DFT results

Compound & Theory & Remark & Thermochemical threshold energy at 0 K [eV] \\
\hline
e + Mn(CO)3 → CO + Mn(CO)2+ + 2e (dissociative ionization, gas phase) & r2SCAN-D4//ωB97X-D3(BJ) & not checked against measurements & 8.33 \\